Simulation summary

NiO in No. 166, Ca incorporated on the Ni sublattice (Ca_Ni), 1/14 substitution / PBEsol+SOC / net spin magnetic moment per cell 1.997 μB / largest on-site spin moment 1.285 μB / maximum magnitude of the site-projected orbital moment 0.126 μB